| formula | space group | method | density of states within about 0.4 eV of the Fermi energy [states/eV per atom] |
|---|---|---|---|
| β-MoB2 | R-3m | DFT-HSE06 | 0.246 |